## 5-fold site on the GaF3(01-12) surface, reaction Ga* + 3 F* + Hhfac(g) → Ga vacancy + GaF2(hfac)(g) + HF(g) at a top Ga atom (originally bonded to 5 F), periodic surface cell, 2.01 nm² in area
rev-vdW-DF2//r2SCAN+rVV10 results
remark: r2SCAN+rVV10 missed its lab check on which materials etch
overall reaction energy, normalized per atom removed: 3.05 eV

## iridium (Fm-3m, cubic), free-standing (111) slab, 1.11 nm thick,, thickness 5 ML, temperature 300 K, current direction [1-21]
PBEsol + non-self-consistent spin-orbit coupling on rescaled r2SCAN geometries results
remark: not checked against measurements
conductance per unit width in the ballistic limit: 24.5 G₀/nm
Sharvin conductance per unit cross section G_Sh/A: 1.72 ×10¹⁵ S/m²
specific ballistic conductance (G/A) divided by its bulk value: 0.895
CRTA conductivity divided by the bulk value at identical τ: 0.679

## substitutional W at a site 4.0 Å below the Rh(110) surface
rev-vdW-DF2 results
remark: this method missed its lab check on pure metals
formation energy of substitutional W on the Rh site (referenced to the elemental solids): -1.20 eV
segregation energy E_seg with respect to the same type of site at a depth of 5.2 Å (negative if this site is favoured): -0.10 eV

## gas-phase electron-impact dissociative ionization e + TaCl4(NH2) → TaCl3(NH2)⁺ + Cl + 2e
ωB97M-V//ωB97X-D3(BJ) results
remark: not checked against measurements
thermochemical threshold at 0 K: 10.64 eV